compound & symmetry & functional & shear modulus (Hill average) [GPa] & Young's modulus (Hill average) [GPa] & elastic constant C11 [GPa] & elastic constant C12 [GPa] & elastic constant C44 [GPa] & experiment \\
\hline
rock-salt CsF & Fm-3m & PBE+SOC & 11.85 & 30.62 & 46.30 & 13.71 & 9.55 & shear modulus = 9.61 GPa (NaCl structure, polycrystal, 298 K, Voigt-Reuss-Hill average of single-crystal constants, from single-crystal elastic constants), Young's modulus = 25.41 GPa (NaCl structure, polycrystal, 298 K, Voigt-Reuss-Hill average of single-crystal constants, from single-crystal elastic constants), C11 = 44.06 GPa (NaCl structure), C12 = 13.8 GPa (NaCl structure), C44 = 8 GPa (rocksalt, 298 K, room-temperature data) \\